Simulation summary

RPBE//r2SCAN+rVV10 run on RuAl(110) surface carrying 1.0 adsorbed sulfur atoms per nm², with no adsorbates beforehand, reaction 1/2 S2(g) → S(surface), 1.00 nm² surface cell (remark: r2SCAN+rVV10 missed its lab check; r2SCAN+rVV10's magnetism here may be an artefact) finished: mean energy of reaction for building up this coverage from zero = -2.40 eV
r2SCAN-D4/SMD//B3LYP-D4 run on the aqueous cleavage of the Hf-O bond of Hf(OH)3-OAl(OH)2(H2O) (a cluster model of doped or mixed HfO2) by OH⁻, 3 further explicit waters, etchant at 1 mol/L, hydrolysis (remark: this method missed its lab check; the change with temperature is unreliable; the metal has fewer neighbors than in many solids, so may react far more easily than its film; the metal may hold too few waters; ωB97M-V's barriers on metals are below measured ones; forms with a further bridge, which can be much lower, were left out) finished: log10 k (Eyring, per bond, k in s⁻¹, 80 °C, 1 M etchant) = 6.8
ωB97M-V//ωB97X-D3(BJ) run on the gas-phase dissociation CF3CH2OCF2CHF2⁺ → CF3CH2OCF2 + CHF2⁺, parent molecule: 1,1,2,2-tetrafluoroethyl 2,2,2-trifluoroethyl ether (remark: not checked against measurements) finished: 0 K dissociation energy = 1.60 eV
rev-vdW-DF2 run on substitutional Ru at the Pt site 4.0 Å below the Si-terminated PtSi(011) surface, indexed with b < a < c (remark: this method missed its lab check on pure metals) finished: E_f(Ru_Pt) with respect to solid Ru and Pt = -0.15 eV
scalar-relativistic r2SCAN run on S + Cr system (two neutral atoms in free space), lowest electronic state found, positive when Cr carries the partial positive charge finished: dipole moment μ at an interatomic distance of 1.8 Å = 3.71 D, dipole moment μ at an interatomic distance of 2 Å = 4.58 D
DFT-r2SCAN run on F-decorated O vacancy near the interface of amorphous HfO2 on amorphous InGaZnO4, distance from interface 1 into the amorphous InGaZnO4: 2.4 Å (remark: one site in one model; includes a wider rearrangement of the stack; a lower structure may be missing; not checked against measurements) finished: ΔE_pass relative to F2 molecules, E_F at mid-gap of a-InGaZnO4 (negative = exothermic) = -3.16 eV, reaction energy of passivation by HF with release of 1/2 H2, Fermi level at midgap of amorphous InGaZnO4 (negative = exothermic) = -0.34 eV
harmonic transition-state theory on rev-vdW-DF2 run on SiHF2(a) → SiF2(a) + H(a) on the Si-terminated (111) face of NiSi2 (remark: this method missed its lab check on barriers) finished: log10 k_fwd (s⁻¹) at 200 °C = 3.4, log10 k_fwd (s⁻¹) at 300 °C = 4.9, log10 k_fwd (s⁻¹) at 400 °C = 6.0, lg(k_rev/s⁻¹) at 300 °C, site-normalised, unit coverages = 7.0
transition-state theory on r2SCAN+rVV10 run on amorphous TiO2 with 4.1×10¹⁴ OH/cm², reaction O-H* + Hf(NMe2)4 → O-Hf(NMe2)3* + HNMe2 (Hf(NMe2)4 = tetrakis(dimethylamido)hafnium) at a full inhibitor layer of bis(dimethylamino)dimethylsilane (bound by SiMe2(NMe2)2 + H* → SiC4H12N* + C2H7N; 2.0 per nm²), at a gas pressure of 10 Pa, in a 1.46 nm² simulation cell (remark: not checked against measurements; from a constrained structure, not a true saddle; one patch of a glass that a learned potential made; the true top may be higher; with estimated vibrations) finished: log10 of the net turnover frequency in s⁻¹ at 150 °C, neglecting competing reactions = -4.9, log10 of the net turnover frequency in s⁻¹ at 250 °C, neglecting competing reactions = -5.1, log10 of the net turnover frequency in s⁻¹ at 350 °C, neglecting competing reactions = -5.2
r2SCAN+rVV10 run on unsaturated Si bond (backing atoms Ge, Ge, O) in the vicinity of the boundary between HfO2/SiO2 and Si0.75Ge0.25(001) constrained to the Si in-plane lattice parameter, 0.4 Å into the Si0.75Ge0.25 from interface 4, the lower (001) face of Si0.75Ge0.25 against SiO2, total charge 0, reaction: among the atoms of Si• + H2S, a step that breaks Hf-S and forms Si-S and Hf-H (remark: one path at one site in one model; not checked against measurements) finished: initial-state energy relative to the isolated neutral dangling bond and gas-phase H2S = -0.96 eV, energy of the reaction-path end point relative to the neutral dangling bond and H2S at infinite separation = -0.51 eV
optB86b-vdW run on an antiparallel bilayer of SnSe2 sliding from AbC AcB to AbC BaC stacking, under a vertical pressure of 8 GPa, sites lettered from the bottom, anions in capitals (remark: not checked against measurements; sensitive to the choice of valence shells) finished: shear-type domain boundary energy (Frenkel-Kontorova) = 1.534 eV/nm, tensile domain wall energy (Frenkel-Kontorova model) = 2.486 eV/nm, tensile domain wall width (Frenkel-Kontorova model) = 2.47 nm
ωB97X-D3(BJ) run on gaseous SiH2FBr, name: bromofluorosilane finished: q_Hirshfeld(Si) = 0.41 e, partial charge per H atom (Hirshfeld) = -0.06 e, q_Hirshfeld(F) = -0.20 e, q_Hirshfeld(Br) = -0.09 e
LAK + Landauer transport run on C11b MoSi2 bicrystal with Cu-for-Si substitution at its (112)[1-10] symmetric tilt boundary, solute coverage 1.22 atoms/nm² (remark: the same calculation in r2SCAN missed its lab check on pure metals' clean boundaries; may not be converged; sensitive to the cell, as the crystal has few channels) finished: solute-induced increase in specific grain boundary resistance = 20.5 fΩ m², RA product = 36.9 fΩ m², average electron reflection coefficient = 81.1 %, area-normalized Landauer conductance = 0.02197 ×10¹⁵ S/m²
BEEF-vdW on rescaled rev-vdW-DF2 geometries run on Pt_Si defect in the topmost plane of the Si-terminated (10-12) surface of NbSi2 (remark: the same calculation in rev-vdW-DF2 missed its lab check on pure metals) finished: E_f(Pt_Si) with respect to solid Pt and Si = 0.60 eV, ΔE_seg (this site minus the equivalent site at 4.1 Å depth) = -0.62 eV
r2SCAN+rVV10 run on amorphous SiO2, one Kr atom, at one cell's bottleneck, in a ring of 9 Si and 9 O atoms, centred 2.18 Å from the nearest atom of the undisturbed glass, closest contact Kr to O 2.70 Å (remark: a learned potential made the glass) finished: site-to-site jump distance across the barrier = 6.2 angstrom, net displacement of the most displaced host atom in the barrier-crossing event = 0.6 angstrom, diffusion barrier of that individual hop from its less stable site, with coarser settings = 1.51 eV, energy barrier for that single jump from its lower-energy side at coarser settings = 2.01 eV
LAK ΔSCF on r2SCAN geometries run on a-In–Ga–Zn–O with cation ratio In:Ga:Zn = 1:2:1, O atom (of a hydroxyl; neighbours Ga at 1.93 Å (which has 5 O), In at 2.33 Å (4 O); H at 0.975 Å; 0.98 Å from the defect) at interstitial H (charge -1; as a hydroxyl; nearest metals Ga at 2.5 Å, Ga at 2.6 Å, Zn at 2.6 Å, In at 2.8 Å and Ga at 2.8 Å) (remark: a learned potential made the glass; it may ionize in a larger cell; metals trap two of the electrons, and in HSE06 such forms are almost never as stable as charge +1; without the cell's charged background, about 0.2 eV higher per unit of positive charge) finished: O 1s BE shift vs. mean O BE of the defect-free film = 0.05 eV
transition-state theory on rev-vdW-DF2//r2SCAN+rVV10 (no better than guessing on published processes) run on bare Ru(0001) versus methylated amorphous SiO2 (a model of SiOCH), with 2.8 Si-CH3 and 1.4 OH per nm², initial uptake of dicarbonyl(cyclopentadienyl)cobalt with no inhibitor, precursor at 10 Pa (remark: this method missed its lab check on sticking probabilities; first steps on ideal surfaces, not a film's selectivity; one patch of a glass that a learned potential made; the slab may have a lower form; this approach missed its lab check on selectivity; uptake on Ru(0001) may be too high) finished: log10 of the relative uptake rate on Ru(0001) versus SiOCH at 150 °C = 18.3, log10 of the relative uptake rate on Ru(0001) versus SiOCH at 250 °C = 15.6, log10 of the relative uptake rate on Ru(0001) versus SiOCH at 350 °C = 13.8
RPBE//rev-vdW-DF2 run on the reaction Ru(EtCp)(dmpd)* → Ru(CH3C(CH)CHC(CH2)CH3)(EtCp)* + H* on Ru(0001) precovered with 3.8 NH per nm², 1.59 nm² cell, dmpd: 2,4-dimethylpentadienyl (remark: any barrier to entering the layer is left out) finished: saddle-point energy with respect to the gaseous reactant = 2.66 eV
PBEsol on HSE06 geometries run on wurtzite ZnO (space group P63mc), C on O's site, charge -1, spin 1/2, about C1 symmetry, nucleus: O with 4 Zn at 1.95 to 2.03 Å, 3.22 Å from the atom with the most spin finished: ¹⁷O Fermi contact term = -15.4 MHz, anisotropic ¹⁷O hyperfine coupling constant b (A∥ = a + 2b) = -5.52 MHz, ¹⁷O quadrupole coupling constant = 0.49 MHz, ∫(ρ↑ − ρ↓) dV over the atom's Voronoi cell = 0.034 electrons
DFT-r2SCAN run on 4H-SiC (space group P63mc), interstitial Au, in the lowest form on its migration path (remark: a rival form or path lies close; not checked against measurements) finished: lowest eigenvalue of the elastic dipole tensor in charge state -1, with the Fermi level at the VBM (positive for lattice expansion) = 24.7 eV, second-largest principal value of the elastic dipole tensor P_ij at q = -1 with the Fermi level at the valence band edge (positive sign for expansion) = 24.8 eV, largest principal value of the elastic dipole tensor in charge state -1 with the Fermi level at the VBM (positive for lattice expansion) = 41.6 eV
transition-state theory on r2SCAN+rVV10 (no better than guessing on published processes) run on bare Mo(110) vs. amorphous Si3N4 (4.3 nm⁻² NH2, 4.3 nm⁻² NH), initial uptake of MoCl5 after the inhibitor pivalic acid (100 Pa; a full layer wherever it stays), precursor supplied at 10 Pa (remark: this method missed its lab check on sticking probabilities; first steps on ideal surfaces, not a film's selectivity; one patch of a glass that a learned potential made; the slab has a lower form; this approach missed its lab check on selectivity; uptake on Si3N4 may be too low) finished: log10 of the relative uptake rate on Mo(110) versus Si3N4 at 250 °C = 56.3
HISS run on C dangling bond (backed by three C) near the interface of SiO2 on diamond(111), 0.8 Å into the diamond from interface 2, total charge 0, reaction: C• + H2 → C-H + H (remark: one path at one site in one model; not checked against measurements) finished: energy barrier from the initial state to the transition state = 0.18 eV, E_a,rev = 0.41 eV, reaction energy (negative = exothermic) = -0.23 eV
DFT-PBEsol run on wurtzite GaN doped with 16.7% In on the cation sites, (0001) film, +2% biaxial strain, one Ga40In8N48 SQS, single-domain (remark: the same calculation in r2SCAN+rVV10 missed its lab check) finished: piezoelectric strain coefficient d33,f of a clamped thin film, normal to the film plane = 3.56 pm/V
DFT-r2SCAN run on a-In–Ga–Zn–O with cation ratio In:Ga:Zn = 2:2:1, O atom (bonded to 2 In, 1 Ga and 1 Zn; 3.84 Å from the defect) at interstitial H (charge +1; as a hydroxyl; nearest metals Ga at 2.3 Å, Ga at 2.5 Å, Zn at 2.6 Å, In at 2.7 Å and Zn at 3.2 Å) (remark: such values missed their lab check; a learned potential made the glass) finished: C_Q (e²qQ/h) of ¹⁷O = -2.77 MHz, electric-field-gradient (EFG) asymmetry η = 0.86
PBEsol ΔSCF on HSE06 geometries run on nitrided SiO2 on Si0.75Ge0.25(110) strained to Si, mean line of the regular O atoms inside the amorphous SiO2 in a stack (remark: one small model of the interface) finished: O 1s binding energy relative to the Si0.75Ge0.25 VBM, calibrated to one measured peak = 532.72 eV
DFT-HSE06 run on MgO (space group Fm-3m), As on O's site (remark: a further charge may be stable; not checked against measurements) finished: maximum stable charge state, q_max = 5 e, lowest thermodynamically stable charge state = -1 e
r2SCAN+rVV10 run on an O dangling bond (backed by one Al) near the interface of amorphous Al2O3 on monolayer WSe2, 1.2 Å into the amorphous Al2O3 from interface 2, Fermi level at the VBM of monolayer WSe2, against H2 molecules (remark: one site in one model; the defect moves or rebonds away from this site; not checked against measurements) finished: ΔE_f (q = -1) from the H-terminated site = 1.28 eV
HSE06+D3(BJ)//r2SCAN+rVV10 run on isolated W adatom on single-layer MoSe2, without surface reaction (remark: the same calculation in r2SCAN+rVV10 missed its lab check; rests on an intact structure that is metastable against reacting with the surface) finished: energy gain on adsorption of an isolated atom, E(slab) + E(free atom) − E(adatom/slab) = 1.78 eV
ωB97X-D3(BJ) run on gas-phase protolysis Ru(EtCp)(dmpd) + HI → Ru(EtCp)I + Hdmpd, Hdmpd: 2,4-dimethyl-1,3-pentadiene, dmpd: 2,4-dimethylpentadienyl finished: length of the first reactant's ruthenium–carbon bond undergoing reaction = 2.13 angstrom, Mayer bond order (MBO) of the reactive Ru–C bond in the first reactant = 2.96, Hirshfeld atomic charge on ruthenium in reactant 1 = 0.34 e, reacting H-I bond distance in reactant 2 = 1.61 angstrom, Mayer bond order in reactant 2 of the H–I bond involved in the reaction = 0.99
transition-state theory on r2SCAN+rVV10 run on clean Mo(110), reaction MoO2Cl2 → MoO2Cl* + Cl* at a full inhibitor layer of trimethoxy(propyl)silane (bound by Si(nPr)(OMe)3 → SiC5H13O2* + CH2O* + ½ H2; 2.0 per nm²), less one molecule per cell,, at a gas pressure of 10 Pa, in a 1.54 nm² simulation cell (remark: not checked against measurements; an unconfirmed saddle; the product can fall back, so it assumes a further step that takes 1 s; with estimated vibrations) finished: log10 of the net turnover frequency in s⁻¹ at 250 °C, neglecting competing reactions = 2.2, log10 of the net turnover frequency in s⁻¹ at 400 °C, neglecting competing reactions = 1.7, log10 of the net turnover frequency in s⁻¹ at 550 °C, neglecting competing reactions = 1.4
rev-vdW-DF2 run on adsorbed TiF2 on the Al-terminated γ-TiAl(110) surface (remark: this method missed its lab check) finished: formation energy w.r.t. Ti(s) + HF(g) + H2(g) = -3.95 eV
detailed balance with unit sticking on optB88-vdW//rev-vdW-DF2 run on Al(CH3CH(CH2)CH3)2(hfac) adsorbed on Al-terminated θ-CuAl2(001), hfac: hexafluoroacetylacetonate (remark: the same calculation in rev-vdW-DF2 missed its lab check on binding energies) finished: log₁₀ of the desorption rate coefficient in s⁻¹ at 200 °C = -11.2, log₁₀ of the desorption rate coefficient in s⁻¹ at 300 °C = -5.6, log₁₀ of the desorption rate coefficient in s⁻¹ at 400 °C = -1.8
r2SCAN+rVV10 run on Au_3 on clean TiC(100), without surface reaction (remark: this method missed its lab check) finished: energy of the heaped or upright form less the flat-lying form = -0.50 eV